| Compound | Space group | Theory | Theoretical direct band gap [eV] |
|---|---|---|---|
| ordered Mg0.25Cd0.75Se | P2_1/m | hybrid DFT (HSE06) | 0.918 |
| NaCuBi2O2S2 | P-4m2 | r2SCAN+D3(BJ) | 1.135 |